Ni$_3$C (#167), +2.4% (0001) biaxial strain
functional: GGA-PBEsol
remark: without LO-TO splitting
highest optical phonon frequency at Γ: 696 cm-1

AgAuS (#11), +1% (100) biaxial strain
functional: rVV10
remark: without LO-TO splitting
highest optical phonon frequency at Γ: 292 cm-1

Cu$_2$CrS$_4$ (#111), -2% (001) biaxial strain
functional: rVV10
remark: without LO-TO splitting
highest optical phonon frequency at Γ: 460 cm-1

LiHfNO (#59)
functional: SevenNet-l3i5+D3(BJ) (machine-learned potential)
remark: without LO-TO splitting
highest optical phonon frequency at Γ: 577 cm-1

HfNb$_5$Pd$_2$ (#71)
functional: r2SCAN meta-GGA
remark: without LO-TO splitting
highest optical phonon frequency at Γ: 224 cm-1

LaAgMo$_2$O$_8$ (#82), under an applied pressure of 20 GPa
functional: GGA-PBEsol
remark: without LO-TO splitting
highest optical phonon frequency at Γ: 885 cm-1

In$_2$GaAlP$_4$ (#6), -3% uniaxial deformation along [010]
functional: GGA-PBEsol
remark: without LO-TO splitting
highest optical phonon frequency at Γ: 422 cm-1

L10 TiAl, uniaxial [001] strain of -3%, laterally clamped
functional: HISS
remark: without LO-TO splitting
highest optical phonon frequency at Γ: 334 cm-1